Within r²SCAN with HSE06's shift, a-Al0.62Si0.28Zr0.1O1.69 (remark: a learned potential made the glass) is found to have a calculated Tauc gap of 5.899 eV and an index of refraction (n) for 633 nm light of 1.689.

Within r²SCAN with HSE06's shift, a-B0.6Si0.21Na0.19O1.41 (remark: a learned potential made the glass) is found to have a calculated Tauc gap of 7.031 eV and an index of refraction (n) for 633 nm light of 1.471.

Within r²SCAN with HSE06's shift, amorphous silicon aluminum oxynitride (Al/(Si+Al) = 0.23, N/(N+O) = 0.28) (remark: a learned potential made the glass) is found to have a calculated Tauc gap of 5.301 eV and an index of refraction (n) for 633 nm light of 1.690.

Within r²SCAN with HSE06's shift, a-Ta0.16Ti0.12Te0.72O2.08 (remark: a learned potential made the glass) is found to have a calculated Tauc gap of 3.616 eV and an index of refraction (n) for 633 nm light of 2.218.

amorphous Bi25Ga15Al11Te49 oxide was studied in r²SCAN with HSE06's shift (remark: a learned potential made the glass), where its calculated Tauc gap equals 3.696 eV and its index of refraction (n) for 633 nm light equals 2.113.

Within r²SCAN with HSE06's shift, amorphous silicon zirconium hafnium aluminum oxynitride (Zr/(Si+Zr+Hf+Al) = 0.27, Hf/(Si+Zr+Hf+Al) = 0.24, Al/(Si+Zr+Hf+Al) = 0.19, N/(N+O) = 0.31) (remark: a learned potential made the glass) is found to have a calculated Tauc gap of 3.845 eV and an index of refraction (n) for 633 nm light of 2.101.

Within r²SCAN with HSE06's shift, amorphous zirconium hafnium strontium oxynitride (Hf/(Zr+Hf+Sr) = 0.27, Sr/(Zr+Hf+Sr) = 0.21, N/(N+O) = 0.16) (remark: a learned potential made the glass) is found to have a calculated Tauc gap of 3.979 eV and an index of refraction (n) for 633 nm light of 2.168.

Within r²SCAN with HSE06's shift, a-Te0.48Ge0.38Sb0.14 (remark: a learned potential made the glass; this method failed a lab check: Tauc gap, between like materials) is found to have a calculated Tauc gap of 0.395 eV.

amorphous Ge36S64 was studied in r²SCAN with HSE06's shift (remark: a learned potential made the glass; this method failed a lab check: Tauc gap, between like materials), where its calculated Tauc gap equals 2.372 eV.

a-Al0.75Si0.18Y0.07O1.59 was studied in r²SCAN with HSE06's shift (remark: a learned potential made the glass), where its calculated Tauc gap equals 6.057 eV and its index of refraction (n) for 633 nm light equals 1.667.

Within r²SCAN with HSE06's shift, a-Si0.88Li0.12O1.82 (remark: a learned potential made the glass) is found to have a calculated Tauc gap of 7.446 eV and an index of refraction (n) for 633 nm light of 1.492.

Within r²SCAN with HSE06's shift, amorphous aluminum calcium boron oxynitride (Ca/(Al+Ca+B) = 0.16, B/(Al+Ca+B) = 0.11, N/(N+O) = 0.07) (remark: a learned potential made the glass) is found to have a calculated Tauc gap of 5.244 eV and an index of refraction (n) for 633 nm light of 1.689.

Within r²SCAN with HSE06's shift, amorphous Ta59Nb41 oxide (remark: a learned potential made the glass) is found to have a calculated Tauc gap of 4.339 eV and an index of refraction (n) for 633 nm light of 2.114.

Within r²SCAN with HSE06's shift, amorphous Sb38Ge20Te23Se19 (remark: a learned potential made the glass; this method failed a lab check: Tauc gap, between like materials) is found to have a calculated Tauc gap of 0.494 eV.

amorphous silicon boron oxynitride (B/(Si+B) = 0.48, N/(N+O) = 0.1) was studied in r²SCAN with HSE06's shift (remark: a learned potential made the glass), where its calculated Tauc gap equals 6.456 eV and its index of refraction (n) for 633 nm light equals 1.496.

Within r²SCAN with HSE06's shift, amorphous yttrium silicon oxynitride (Si/(Y+Si) = 0.44, N/(N+O) = 0.05) (remark: a learned potential made the glass) is found to have a calculated Tauc gap of 5.561 eV and an index of refraction (n) for 633 nm light of 1.813.